First-principles data

4H-silicon carbide, substitutional Au on the Si site, at the h site of Si, total magnetic moment 2 μ_B for q = -1 and 1 μ_B for q = -2
functional: r²SCAN
mass-weighted displacement ΔQ between charge states -1 and -2: 1.07 amu^½ Å
largest atomic displacement between the -1 and -2 charge states: 0.06 Å

sapphire (alumina), C interstitial, total spin moment of 1 μB in the +1 charge state and 0 μB in the 0 charge state, with a metastable structure in the 0 charge state
functional: HISS
remark: one charge is never the lowest (negative U)
mass-weighted displacement ΔQ between charge states +1 and 0: 5.23 amu^½ Å
largest atomic displacement between the +1 and 0 charge states: 1.00 Å